intermetallic Sc6MnPd5 [Immm] was studied in DFT (r2SCAN), where its density of states at the Fermi level equals 0.60 per eV per atom.
EuGd2O4 [Fd-3m] was studied in DFT (r2SCAN), where its mean Bader basin volume V_Bader of Eu equals 22.6 Å3, its mean Bader basin volume V_Bader of Gd equals 14.9 Å3 and its mean Bader basin volume V_Bader of O equals 16.9 Å3.
barium copper gold antimonide (Ba2CuAu3Sb4) [P-4m2] was studied in r²SCAN+rVV10, where its mean atoms-in-molecules (AIM) charge on Ba equals 1.33 e, its mean atoms-in-molecules (AIM) charge on Cu equals -0.01 e, its mean atoms-in-molecules (AIM) charge on Au equals -0.78 e and its mean atoms-in-molecules (AIM) charge on Sb equals -0.08 e.
strontium calcium ruthenium oxide (SrCaRuO4) [I4mm] was studied in DFT (r2SCAN), where its Sr 4d PDOS at E_F (states/eV/Sr atom) equals 0.029, its Ca 3d PDOS at E_F (states/eV/Ca atom) equals 0.030, its Ru 4d PDOS at E_F (states/eV/Ru atom) equals 1.06 and its O 2p PDOS at E_F (states/eV/O atom) equals 0.12.
Within r²SCAN+rVV10, 121Sb Mössbauer spectroscopy of barium bismuth antimonide (BaBi2Sb) [P4/mmm] is found to have a δ(Sb) relative to InSb of -2.54 mm/s, an e²qQ for Sb of -12.65 mm/s, a V_zz(Sb) of 28.9 ×10²¹ V/m² and an EFG asymmetry parameter η at the Sb site of 0.00.
Within DFT (r2SCAN), intermetallic SrCu4Sn2 [I4/mcm] is found to have a Drude plasma energy ħΩ_p of 4.81 eV, an rms Fermi velocity ⟨v_F²⟩^(1/2) of 7.77 ×10⁵ m/s, a ρ_0λ product of 17.4 ×10⁻¹⁶ Ω m², a minimum plasma frequency of 4.70 eV, an ω_p,max of 5.02 eV and a ρλ along the most favorable axis of 16.2 ×10⁻¹⁶ Ω m².
intermetallic MgZr2Zn2 [P4/mbm] was studied in DFT (r2SCAN), where its K_0 equals 97 GPa.
K2SeBr4 [I4/mmm] was studied in r²SCAN+rVV10, where its formation enthalpy equals -1.19 eV atom⁻¹.